First-principles data

## Nb5VIrAu in Pmm2
PBEsol results
density of states within about 0.4 eV of the Fermi energy: 0.976 states/eV per atom
isotropic shear modulus μ (Hill approximation): 92.07 GPa
Hill-averaged Young's modulus: 242.5 GPa
frequency of the highest optical mode at Γ in the computed cell: 292.4 cm-1
mixing enthalpy with respect to Pm-3 V6IrAu and Pm-3 Nb6IrAu: 27.69 meV/atom
νH: 0.317

## Ca2 Pt3 Rh1 Sn4 in P-4m2, #115
PBEsol results
density of states within about 0.4 eV of the Fermi energy: 0.459 states/eV per atom